Calculated properties

Formula  Case  Theory  Remark  Result
amorphous SiO₂ with a methylated surface, used as a model of SiOCH, having 2.8 Si-CH₃ and 1.4 OH per square nanometer  reaction C3H9Si* + H2 → C3H10Si + H* at a full inhibitor layer of hexamethyldisilazane (bound by SiMe3(NHSiMe3) + H* → SiC3H9* + SiC3H11N; 0.7 per nm²), simulation cell cross-section 1.45 nm²  HSE06-D3(BJ)//r²SCAN+rVV10  r2SCAN+rVV10 missed its lab check on layers' densities and losses; one patch of a glass that a learned potential made; the slab may have a lower form  activation barrier relative to the adsorbed state 2.64 eV; ETS relative to the separated reactants 2.56 eV; energy of the adsorbed products relative to the separated reactants 0.81 eV; energy of the separated products relative to the separated reactants 1.37 eV; E_des of the gaseous product 0.56 eV
hydrogen-covered Si(001)-(2×1) surface, apart from the reaction site, with one arsenic atom directly underneath that site  reaction Cl* + H* → HCl(g) (recombinative desorption) at the two atoms of one dimer (Si-Cl and Si-H), periodic surface cell, 2.36 nm²  HSE06-D3(BJ)//r²SCAN+rVV10  r2SCAN+rVV10 missed its lab check on barriers; its electronic state is in doubt  Ea 2.11 eV; Ea,overall incl. desorption (largest energy increase from any state to a later one) 2.11 eV
β-Si3N4(0001) with 6.0 OH and 6.0 NH per nm²  etch step (*N)2(*NH)Si(OH) + HF(g) → (*N)(*NH)SiF(OH) + *NH (HF breaking the Si-N back bond (to *N), with a neighbouring group of the surface as the proton's relay), 1.50 nm² cell  RPBE//r²SCAN+rVV10  r2SCAN+rVV10 missed its lab check on barriers; the surface is metastable, as it has a lower form  Ea (from the adsorbed state) 1.49 eV; TS energy relative to isolated reactants 1.22 eV; Ea,rev (from an intermediate) 0.79 eV; effective barrier (largest energy rise from an earlier to a later state along the pathway) 1.49 eV
H-covered InN(0001)-(2×2) surface with N adatoms  reaction H* + H* → H2(g) (recombinative desorption) at an adatom and the nearest rest atom (N-H and In-H), periodic surface cell, 1.30 nm²  r²SCAN+rVV10  this method missed its lab check on barriers  Ea 2.79 eV; activation energy of the reverse reaction starting from the adsorbed products 0.25 eV
amorphous WO₃ with 4.1 × 10¹⁴ OH/cm² (model of W native oxide)  reaction O-H* + MoO2Br2 → O-MoOBr2(OH)*, simulation cell cross-section 1.46 nm²  rev-vdW-DF2//r²SCAN+rVV10  r2SCAN+rVV10 missed its lab check on barriers; a lower path may exist; one patch of a glass that a learned potential made  activation barrier relative to the adsorbed state 0.58 eV; ETS relative to the separated reactants -0.01 eV
amorphous TiO₂ with 4.1 OH/nm²  reaction C6H11O* + H2 → C6H12O + H* at a full inhibitor layer of 3-hexyne (bound by hexyne + H* → C6H11*; 2.7 per nm²), simulation cell cross-section 1.46 nm²  HSE06-D3(BJ)//r²SCAN+rVV10  r2SCAN+rVV10 missed its lab check on layers' densities and losses; one patch of a glass that a learned potential made  activation barrier relative to the adsorbed state 1.56 eV; ETS relative to the separated reactants 1.47 eV; energy of the adsorbed products relative to the separated reactants 1.12 eV; energy of the separated products relative to the separated reactants 2.08 eV; E_des of the gaseous product 0.96 eV
otherwise clean Ge(001)-(2×1) surface  reaction H* + H* → H2(g) (recombinative desorption) at the two atoms of one dimer (Ge-H and Si-H), periodic surface cell, 2.56 nm²  r²SCAN+rVV10  this method missed its lab check on barriers; a higher saddle may lie on the way; other bonds change too; the surface rearranged as it relaxed  Ea 2.01 eV; activation energy of the reverse reaction starting from the adsorbed products 0.49 eV
amorphous HfO₂ with 6.7 OH/nm²  reaction [C6H5N]H* + Hf(NEtMe)4 → [C6H5N]Hf(NEtMe)3* + HNEtMe (Hf(NEtMe)4 = tetrakis(ethylmethylamido)hafnium) at a full inhibitor layer of aniline (bound by aniline + OH* → C6H6N* + H2O; 4.2 per nm²), simulation cell cross-section 1.19 nm²  ωB97M-V//r²SCAN+rVV10  not checked against measurements; a higher saddle may lie on the way; an unconfirmed saddle; crowded by its periodic images; one patch of a glass that a learned potential made  activation barrier relative to the adsorbed state 2.30 eV
Si(100)-(2×1), with one H on each dimer atom  etch step H2O2(g) → H2O (near the surface, with no covalent bond to it) + O (on its neighbour Ge and a further Si), with the surface's Ge-Si parted (the first reaction of H2O2 near the Si-Ge back bond of (*Ge)(*Si)(*SiH)SiH; Ge in place of one of the site's Si neighbours), 1.18 nm² cell  HSE06-D3(BJ)//r²SCAN+rVV10  r2SCAN+rVV10 missed its lab check on barriers; another bond may react more easily  Ea from the adsorbed state 1.14 eV; transition state energy with respect to the separated reactants 0.89 eV; reverse reaction barrier 4.92 eV; overall activation energy, taken as the largest climb from any state to a later one 1.14 eV
hydroxylated monoclinic ZrO2(-111), with 4.5 bridging OH per nm²  reaction MoOCl4 → MoOCl3* + Cl*, 1.33 nm² cell  optB88-vdW//r²SCAN+rVV10  r2SCAN+rVV10 missed its lab check on barriers; includes a rearrangement of the surface  activation barrier relative to the adsorbed state 0.75 eV
amorphous Al2O3 with 7.2 OH per nm²  reaction C3H9Si* + H2O → C3H10OSi + H* at a full inhibitor layer of (dimethylamino)trimethylsilane (bound by SiMe3(NMe2) + H* → SiC3H9* + C2H7N; 2.7 per nm²), 1.11 nm² cell  optB88-vdW//r²SCAN+rVV10  r2SCAN+rVV10 missed its lab check on layers' densities and losses; a higher saddle may lie on the way; a lower path may exist; one patch of a glass that a learned potential made; the slab has a lower form  activation barrier relative to the adsorbed state 1.74 eV; ETS relative to the separated reactants 0.93 eV
bare Ge(001)-(2×1) surface, biaxial strain −1.5%  reaction PH3(g) → PH2* + H* (dissociative adsorption) at the two atoms of one dimer (bare Ge and bare Ge), periodic surface cell, 2.48 nm²  RPBE//r²SCAN+rVV10  r2SCAN+rVV10 missed its lab check on barriers  Ea from the adsorbed state 0.91 eV; ETS relative to separated reactants 0.52 eV; Ea,rev 1.31 eV
clean (2×4)-reconstructed (001) surface of InP with mixed dimers  reaction Si2H6(g) → SiH3* + SiH3* (dissociative adsorption; SiH3 goes to the P atom and SiH3 to the In atom) at the two atoms of one dimer (bare In and bare P), periodic surface cell, 2.77 nm²  r²SCAN+rVV10  this method missed its lab check on barriers  Ea from the adsorbed state 0.96 eV; ETS relative to separated reactants 0.62 eV; Ea,rev 0.66 eV; overall reaction barrier, maximum energy rise from any state to a subsequent state 0.96 eV
Mo native oxide, modeled as a-MoO₃ with 4.1 OH/nm²  reaction O-H* + Mo(NtBu)2(NMe2)2 → O-Mo(NtBu)(NHtBu)(NMe2)2* (Mo(NtBu)2(NMe2)2 = bis(tert-butylimido)bis(dimethylamido)molybdenum), simulation cell cross-section 1.46 nm²  optB88-vdW//r²SCAN+rVV10  r2SCAN+rVV10 missed its lab check on barriers; a lower path may exist; an electron probably moves on adsorption; its electronic state is in doubt; one patch of a glass that a learned potential made; the adsorbed molecule is an ion  activation barrier relative to the adsorbed state 0.39 eV
clean GaP (110)  reaction Te (adatom) + P (top layer) → Te (top layer) + P (adatom) (an adatom's exchange into the top layer), periodic surface cell, 1.25 nm²  RPBE//r²SCAN+rVV10  not checked against measurements; a lower path may exist  Ea 1.77 eV; Ea,rev 1.05 eV
fluorinated (111) surface of cubic bixbyite In₂O₃, 3.4 F atoms/nm²  ligand transfer F* + SiCl2(CH3)2 → Cl* + SiFCl(CH3)2, which hands Cl to a top In atom (originally bonded to 3 O and 3 F), 1.78 nm^2 surface supercell  RPBE//r²SCAN+rVV10  r2SCAN+rVV10 missed its lab check on barriers  Ea from the adsorbed state 1.32 eV; transition state energy with respect to the separated reactants 1.69 eV; Ea,rev (from the adsorbed products) 2.00 eV; Ea,overall (largest rise from any state to a later one, incl. desorption) 1.69 eV
Mo(110), with half a layer of O in threefold hollows (2×1)  reaction Hf(NMe2)4 → C8H23HfN4* + H* (by C-H scission, with the H going to the surface's O; Hf(NMe2)4 = tetrakis(dimethylamido)hafnium), 1.12 nm² cell  optB88-vdW//r²SCAN+rVV10  r2SCAN+rVV10 missed its lab check on barriers; crowded by its periodic images; other bonds change too; the adsorbed molecule has a nearly broken bond  activation barrier relative to the adsorbed state 1.40 eV
otherwise clean (001) surface of Si₀.₂₅Ge₀.₇₅, 2×1 reconstructed  reaction H* + H* → H2(g) (recombinative desorption) at the two atoms of one dimer (Si-H and Si-H), periodic surface cell, 2.51 nm²  r²SCAN+rVV10  this method missed its lab check on barriers; one random arrangement of the alloy  Ea 2.46 eV; activation energy of the reverse reaction starting from the adsorbed products 0.48 eV
bare Ru(0001)  reaction acetone → C3H5O* + H* (by C-H scission), 1.01 nm² cell  rev-vdW-DF2//r²SCAN+rVV10  r2SCAN+rVV10 missed its lab check on barriers  activation barrier relative to the adsorbed state 0.40 eV; ETS relative to the separated reactants -0.66 eV
bare TiN(100)  reaction IMe → C5H7N2* + H* (by C-H scission, with the H going to the surface's N; IMe = 1,3-dimethylimidazol-2-ylidene), 1.16 nm² cell  r²SCAN+rVV10  this method missed its lab check on barriers  activation barrier relative to the adsorbed state 1.00 eV; ETS relative to the separated reactants -0.58 eV
H-terminated Si(001)-(2×1) with one subsurface C atom directly below the reaction site  reaction Si2H6(g) + H* → SiH3* + SiH4(g) (exchange with a surface group; the molecule's Si atom gives one of its own H atoms to the leaving group, and takes the surface's) at a surface Si atom, periodic surface cell, 2.36 nm²  ωB97M-V//r²SCAN+rVV10  not checked against measurements  Ea from the adsorbed state 1.98 eV; ETS relative to separated reactants 1.54 eV; activation energy of the reverse reaction starting from the adsorbed products 1.96 eV; Ea,overall incl. desorption (largest energy increase from any state to a later one) 1.98 eV
hydroxylated rutile-phase SnO₂(110) bearing 4.7 terminal and 4.7 bridging OH groups per nm²  reaction O-H* + ZnCl2 → O-ZnCl* + HCl (first ligand exchange), periodic surface cell, 1.29 nm²  r²SCAN+rVV10  this method missed its lab check on barriers; a higher saddle may lie on the way; sensitive to the slab's thickness  Ea from the adsorbed state 1.18 eV; ETS relative to separated reactants -0.45 eV; activation energy of the reverse reaction starting from the adsorbed products 0.24 eV; Ea,overall incl. desorption (largest energy increase from any state to a later one) 1.49 eV
bare Cu(111)  reaction Hacac → C5H7O2* + H* (by C-H scission; Hacac = acetylacetone (enol)), 0.88 nm² cell  RPBE//r²SCAN+rVV10  r2SCAN+rVV10 missed its lab check on barriers  activation barrier relative to the adsorbed state 1.58 eV; ETS relative to the separated reactants 2.17 eV
amorphous InGaZnO₄ with 6.9 OH/nm²  reaction O-H* + ZnEt2 → O-ZnEt* + C2H6 (first ligand exchange), periodic surface cell, 1.16 nm²  RPBE//r²SCAN+rVV10  r2SCAN+rVV10 missed its lab check on barriers; one patch of a glass that a learned potential made  Ea from the adsorbed state 0.62 eV; ETS relative to separated reactants 1.08 eV; activation energy of the reverse reaction starting from the adsorbed products 1.70 eV; Ea,overall incl. desorption (largest energy increase from any state to a later one) 1.08 eV
W(110) with 8.0 F per nm² on its terrace  etch step *WF5 + *F → WF6(g) (the W is an adatom, and takes F from the terrace), 1.13 nm² cell  RPBE//r²SCAN+rVV10  not checked against measurements; a higher saddle may lie on the way  Ea 1.67 eV; Ea,rev (from the adsorbed products) 0.16 eV; Ea,overall (largest rise from any state to a later one, incl. desorption) 1.67 eV
AlN(0001), with NH2 on three in four of the top Al atoms and NH3 on the rest  reaction N-H* + Ru(EtCp)(NC4H4) → N-Ru(NC4H4)* + EtCpH (Ru(EtCp)(NC4H4) = (ethylcyclopentadienyl)(pyrrolyl)ruthenium), 1.00 nm² cell  optB88-vdW//r²SCAN+rVV10  r2SCAN+rVV10 missed its lab check on barriers; a higher saddle may lie on the way; a lower path may exist; crowded by its periodic images; the polar slab has an unscreened field  activation barrier relative to the adsorbed state 2.46 eV; ETS relative to the separated reactants 1.50 eV
amorphous SiBCN containing 8 atomic percent hydrogen (modeled as Si₂₈B₂₄N₅₄C₈H₁₀)  reaction B-C + NH3 → B-NH2 + H-C of one molecule with one B-C bond, for the bond that gave the lowest TS in the search  r²SCAN on r²SCAN+rVV10 geometries  barely checked against measurements; the glass is a bond-switching model; this glass's gap and easiest reactions may be those of defects; probably about 0.2 eV too low, to judge by coupled cluster on molecules  activation energy Ea from the lowest-energy pre-reaction state at the bond 1.04 eV